hexagonal Ni3Sn by DFT-r2SCAN => reflectance (450 nm) 46 %, reflectance (550 nm) 59 %, reflectance (633 nm) 60 %, reflectance (650 nm) 60 %
Sr2Rh5Si4 [Fmmm] by DFT-r2SCAN => reflectance (450 nm) 42 %, reflectance (550 nm) 50 %, reflectance (633 nm) 51 %, reflectance (650 nm) 51 %